First-principles data

When a Ga atom (bonded to 4 O; 3.64 Å from the defect) at interstitial H (charge -1; as a hydroxyl; nearest metals Ga at 2.4 Å, Zn at 2.5 Å, Zn at 3.1 Å, Ga at 3.1 Å and Zn at 3.2 Å) in amorphous ternary oxide containing gallium and zinc in a mole ratio of 2 to 1 is calculated with LAK on r2SCAN geometries (remark: such values missed their lab check; a learned potential made the glass; it may ionize in a larger cell; metals trap two of the electrons), the ⁷¹Ga quadrupole coupling constant (C_Q) is -16.9 MHz.